Computed values

HSE06 predicts that the point defect Na(Al) in AlN (charge -1, spin 1/2, about Cs symmetry, nucleus: N with 4 Al at 1.88 to 1.90 Å, 2.83 Å from the atom with the most spin, mean of 2 alike) has a principal ¹⁴N hyperfine value (smallest in size) of 0.91 MHz, a principal ¹⁴N hyperfine value (middle in size) of 0.92 MHz, a principal ¹⁴N hyperfine value (largest in size) of 9.04 MHz and a core-polarization part of the isotropic ¹⁴N hyperfine coupling of -2.54 MHz.